Computed values

Within golden-rule ionisation rates on PBE orbitals with energies matched to HSE06, 1.7-micron-thick Ga₂AsP with 1E15/cm³ doping is found to have an electron ionization threshold energy of 3.38 eV.